Al5Co6Nb (space group Cmmm), (010) face, 6.1 Å film; DFT-PBEsol (remark: doubtful); net spin moment: 0.05 μ_B/atom
CuPd3Fe (space group Cmcm), (001) face, 7.7 Å film; DFT-r2SCAN; net spin moment: 0.87 μ_B/atom
Ag2CrBr6 (space group R-3), sheet, 2 layers; r²SCAN+rVV10; net spin moment: 0.22 μ_B/atom
MnGeO3 (space group C2/c), (001) surface, 10.3 Å film; EV93 (remark: not the ground state); net spin moment: 1.00 μ_B/atom
CoAlMoTi3 (space group Amm2); DFT-r2SCAN; net spin moment: 0.10 μ_B/atom
2H-VS2, sheet, 1 layer; rev-vdW-DF2; net spin moment: 0.29 μ_B/atom
OsMn4Si (space group P2/m); r²SCAN+rVV10; net spin moment: 2.12 μ_B/atom
Fe3As (space group Pm-3m); DFT-PBEsol; net spin moment: 1.59 μ_B/atom
ReBa3O6 (space group I4/m); DFT-PBEsol; net spin moment: 0.05 μ_B/atom
MnK2Cl4Br2 (space group I4/mmm); HISS; net spin moment: 0.33 μ_B/atom
FeF2 (space group C2/m), (110) surface, 6.5 Å film; WC (remark: not the ground state); net spin moment: 1.33 μ_B/atom
Fe2USi2 (space group I4/mmm), (100) face, 3.9 Å film; DFT-r2SCAN (remark: doubtful); net spin moment: 0.15 μ_B/atom